With r²SCAN+SOC, we obtain for Ag2 Cu1 Mg3 (P4/mmm, no. 123) (on the lattice of Mg3AuAg2) a calculated electronic band gap of 0.00 eV.
Calculations on LaPdAgGa2 (I-4m2) with DFT-PBEsol yield a calculated electronic band gap of 0.00 eV.
Calculations on silver dicyanamide (Pnma, no. 62) (-3% uniaxial strain along [001]) with B1WC yield a calculated electronic band gap of 4.94 eV.
With DFT-r2SCAN, we obtain for Ge1 Sc1 Se3 (Cmc21, no. 36) (+1% biaxial strain in the (010) plane, other dimensions held) a calculated electronic band gap of 0.00 eV.
With DFT-HSE06, we obtain for Cs4AgI3 (Cmmm) (at 4 GPa) a calculated electronic band gap of 2.08 eV.
Calculations on As1 Cl1 S1 (P3m1, no. 156) (on the lattice of SbSCl) with HSE06+D3(BJ) yield a calculated electronic band gap of 1.72 eV.
Calculations on Au2CdSnS3Te (Cm) with PBEsol+D3(BJ) yield a calculated electronic band gap of 0.00 eV.
In experiments on unstrained Ga2Te3 (sphalerite, F-43m), the band gap is 1.35 eV (298 K). Calculations on gallium(III) telluride (I41md, no. 109) (-1.5% biaxial strain in the (001) plane) with HISS yield a calculated electronic band gap of 1.83 eV.
Calculations on Bi1 Na3 Nb2 O9 (P-3m1, no. 164) with DFT-HSE06 yield a calculated electronic band gap of 3.27 eV.
Calculations on Pd2InF8 (C2/m) (+0.5% uniaxial strain along [010]) with HISS yield a calculated electronic band gap of 0.00 eV.
With DFT-PBEsol, we obtain for Mo1 V6 (R-3, no. 148) (-1.5% biaxial strain in the (0001) plane) a calculated electronic band gap of 0.00 eV.
Experiment gives Si0.5Ge0.5 (alloy, amorphous) an optical gap of 1.43 eV (film, hydrogenated a-Si,Ge:H, about 50 at.% Ge, magnetron sputtered, Tauc plot). Calculations on SiGe (C2/m) with DFT-HSE06 yield a calculated electronic band gap of 1.07 eV.
With HSE12, we obtain for ordered Cd0.25Mg0.75S (Pmm2, no. 25) a calculated electronic band gap of 3.98 eV.
With DFT-HSE06, we obtain for gamma-TiCu (-2.4% biaxial strain in the (100) plane) a calculated electronic band gap of 0.00 eV.
As measured, unstrained Sn1 Ta3 (A15, Pm-3n) has a band gap of 0 eV (a metal, no gap). Calculations on Sn1 Ta3 (Pm-3n, no. 223) (-1.5% uniaxial strain along [111], other dimensions held) with DFT-HSE06 yield a calculated electronic band gap of 0.00 eV.
Calculations on Hf1 Ni6 Sc3 Zr2 (C2/m, no. 12) (+1% biaxial strain in the (001) plane) with DFT-r2SCAN yield a calculated electronic band gap of 0.00 eV.
In experiments on unstrained YCuO2 (phase not stated), the optical gap is 3.5 eV. Calculations on 2H-YCuO2 (+1.6% biaxial strain in the (10-10) plane, other dimensions held) with PBE0 yield a calculated electronic band gap of 4.73 eV.
Calculations on Al1 As7 Bi1 Ga7 (R3m, no. 160) with SCAN+rVV10 yield a calculated electronic band gap of 0.00 eV.
Calculations on Al2 Co1 (P4/mmm, no. 123) with DFT (LDA) yield a calculated electronic band gap of 0.00 eV.
Calculations on Pd1 Pt1 Ti1 Y1 (F-43m, no. 216) (on the lattice of YScPtPd) with DFT-r2SCAN yield a calculated electronic band gap of 0.00 eV.
Calculations on Ba2 H4 Pd1 (I4/mmm, no. 139) with AK13 yield a calculated electronic band gap of 2.22 eV.
With DFT (LDA), we obtain for Os1 Rh2 Ta1 (P4/mmm, no. 123) a calculated electronic band gap of 0.00 eV.
With DFT-HSE06, we obtain for Cr1 Ru1 Ta1 Zr1 (P4mm, no. 99) (on the lattice of TaNbCrRu) a calculated electronic band gap of 0.00 eV.
With r²SCANh, we obtain for Cd1 I6 Rh1 Tl1 (P312, no. 149) a calculated electronic band gap of 1.93 eV.